With harmonic transition-state theory on rev-vdW-DF2, we obtain for N(CH3)3 transfer from adsorbed Al(N(CH3)3) to the Ni(111) surface leaving a bare Al adatom (remark: this method missed its lab check on barriers) a log10 of the forward rate constant in s⁻¹ at 200 °C of 3.7, a log10 of the forward rate constant in s⁻¹ at 300 °C of 5.4, a log10 of the forward rate constant in s⁻¹ at 400 °C of 6.6 and a log10(k_rev/s⁻¹) at 300 °C, per site at unit coverages of 8.4.
Calculations on the elementary step HCOOH* + * → HCOO* + H* on Mo(110) with harmonic transition-state theory on optB88-vdW//rev-vdW-DF2 (remark: the same calculation in rev-vdW-DF2 missed its lab check on barriers) yield a log10 of the forward rate constant in s⁻¹ at 200 °C of 7.6, a log10 of the forward rate constant in s⁻¹ at 300 °C of 8.6, a log10 of the forward rate constant in s⁻¹ at 400 °C of 9.3, a log10(k_rev/s⁻¹) at 300 °C, per site at unit coverages of -2.0 and a reactive sticking coefficient at 300 °C (log10) of 0.0.
With harmonic transition-state theory on r2SCAN+rVV10//rev-vdW-DF2, we obtain for the elementary step HCN* + * → CH* + N* on Ru(0001) (remark: the same calculation in rev-vdW-DF2 missed its lab check on barriers) a log10 of the forward rate constant in s⁻¹ at 200 °C of 6.1, a log10 of the forward rate constant in s⁻¹ at 300 °C of 7.3, a log10 of the forward rate constant in s⁻¹ at 400 °C of 8.2, a log10(k_rev/s⁻¹) at 300 °C, per site at unit coverages of -3.3 and a reactive sticking coefficient at 300 °C (log10) of 0.0.
Calculations on the reaction WOF4* + SiCl3* → WOF3* + SiCl3F* on Si-terminated tetragonal WSi2(112) with harmonic transition-state theory on optB88-vdW//rev-vdW-DF2 (remark: the same calculation in rev-vdW-DF2 missed its lab check on barriers; further bonds break past the saddle) yield a log10 of the forward rate coefficient in s⁻¹ per surface site at 200 °C, for unit coverages of the reactants of 4.0, a log10 of the forward rate coefficient in s⁻¹ per surface site at 300 °C, for unit coverages of the reactants of 5.4, a log10 of the forward rate coefficient in s⁻¹ per surface site at 400 °C, for unit coverages of the reactants of 6.4 and a log10(k_rev/s⁻¹) at 300 °C, per site at unit coverages of -3.0.
Calculations on the decomposition AlH(CH3)2I* → AlH(CH3)2* + I* over Al-terminated γ-TiAl(110) with harmonic transition-state theory on RPBE//rev-vdW-DF2 (remark: an adsorbate has partly split; only an estimate, as no saddle converged) yield a log10 of the forward rate constant in s⁻¹ at 200 °C of 10.3, a log10 of the forward rate constant in s⁻¹ at 300 °C of 10.7 and a log10 of the forward rate constant in s⁻¹ at 400 °C of 10.9.
With harmonic transition-state theory on optB88-vdW//rev-vdW-DF2, we obtain for surface decomposition of NbH3* to NbH2* + H* on the Si termination of NbSi2(10-12) (remark: the same calculation in rev-vdW-DF2 missed its lab check on barriers; the surface itself rearranges; no saddle, and the path may rise further) a log10 of the forward rate constant in s⁻¹ at 200 °C of 12.3, a log10 of the forward rate constant in s⁻¹ at 300 °C of 12.4, a log10 of the forward rate constant in s⁻¹ at 400 °C of 12.5 and a log10(k_rev/s⁻¹) at 300 °C, per site at unit coverages of 9.4.
Calculations on CH3CHCH(ads) → CH3CCH(ads) + H(ads) on Al-terminated θ-phase CuAl2(001) with harmonic transition-state theory on optB88-vdW//rev-vdW-DF2 (remark: the same calculation in rev-vdW-DF2 missed its lab check on barriers) yield a log10 of the forward rate constant in s⁻¹ at 200 °C of 3.9, a log10 of the forward rate constant in s⁻¹ at 300 °C of 5.5, a log10 of the forward rate constant in s⁻¹ at 400 °C of 6.7 and a log10(k_rev/s⁻¹) at 300 °C, per site at unit coverages of 8.7.
With harmonic transition-state theory on optB88-vdW//rev-vdW-DF2, we obtain for breakdown of Al(CH3)3* into Al(CH3)2* and CH3* on an Rh(111) surface carrying a preadsorbed Cl layer of 6.0 atoms per nm² (1.01 nm² cell) (remark: the same calculation in rev-vdW-DF2 missed its lab check on clean surfaces' barriers; the layer rearranges into a higher form than its reference, and a lower one may exist; may be too fast, as any rise to the separated fragments isn't counted) a log10 of the forward rate constant in s⁻¹ at 200 °C of 12.2, a log10 of the forward rate constant in s⁻¹ at 300 °C of 12.2, a log10 of the forward rate constant in s⁻¹ at 400 °C of 12.3 and a base-10 logarithm of the reaction probability per incident gas molecule at 300 °C, if not blocked by the layer of 0.0.
With harmonic transition-state theory on RPBE//rev-vdW-DF2, we obtain for the reaction Si2H6* → SiH3SiH2* + H* on Ir(111) precovered with 3.1 acac per nm² (1.61 nm² cell, acac: acetylacetonate) (remark: it may split as it lands; the layer has a lower arrangement that the search missed; the barrier may be too high, as the path starts above the reactants' lowest state; the layer rearranges into a higher form than its reference, and a lower one may exist; the search may have missed a lower arrangement of the layer; the saddle is mainly another motion than the bond's breaking; the reactant is unbound in this method, so this means little) a log10 of the forward rate constant in s⁻¹ at 200 °C of -4.8, a log10 of the forward rate constant in s⁻¹ at 300 °C of -2.1 and a log10 of the forward rate constant in s⁻¹ at 400 °C of -0.1.
With harmonic transition-state theory on rev-vdW-DF2, we obtain for the reaction Si2H6* + Br* → SiH3SiH2* + HBr* on Si-terminated C54-TiSi2(111) precovered with 8.8 Br per nm² (1.36 nm² cell) (remark: this method missed its lab check on clean surfaces' barriers; the surface itself rearranges; the layer has a lower arrangement that the search missed; the barrier may be too high, as the path starts above the reactants' lowest state; the layer rearranges into a lower form than its reference; the search may have missed a lower arrangement of the layer; may include a further rebuilding of the surface; the layer is metastable) a log10 of the forward rate coefficient in s⁻¹ per surface site at 200 °C, for unit coverages of the reactants of -10.7, a log10 of the forward rate coefficient in s⁻¹ per surface site at 300 °C, for unit coverages of the reactants of -6.9 and a log10 of the forward rate coefficient in s⁻¹ per surface site at 400 °C, for unit coverages of the reactants of -4.2.
Calculations on the reaction MoH2* → MoH* + H* on Si-terminated tetragonal MoSi2(112) with harmonic transition-state theory on r2SCAN+rVV10//rev-vdW-DF2 (remark: the same calculation in rev-vdW-DF2 missed its lab check on barriers; the barrier may be too low, as DFT didn't follow the whole path) yield a log10 of the forward rate constant in s⁻¹ at 200 °C of 5.7, a log10 of the forward rate constant in s⁻¹ at 300 °C of 7.0, a log10 of the forward rate constant in s⁻¹ at 400 °C of 7.9 and a log10(k_rev/s⁻¹) at 300 °C, per site at unit coverages of 6.4.
With harmonic transition-state theory on rev-vdW-DF2, we obtain for the TiSi(210) surface reaction CHNH* → CNH* + H* (Si-terminated slab, cell edges b < c < a) (remark: this method missed its lab check on barriers) a log10 of the forward rate constant in s⁻¹ at 200 °C of 6.4, a log10 of the forward rate constant in s⁻¹ at 300 °C of 7.8, a log10 of the forward rate constant in s⁻¹ at 400 °C of 8.7 and a log10(k_rev/s⁻¹) at 300 °C, per site at unit coverages of 9.8.